Computed values

alpha-aluminum oxide, Ge dopant on an Al site adjacent to a Si dopant on an Al site, charge -1, spin 1/2, about C3 symmetry, nucleus: O with 3 Al at 1.80 to 1.87 Å and 1 Ge at 2.04 Å, 2.04 Å from the atom with the most spin, mean of 3 alike by hybrid DFT (HSE06) (remark: this charge is never the stable one) -> integrated p spin density inside the atomic PAW sphere 0.008 electrons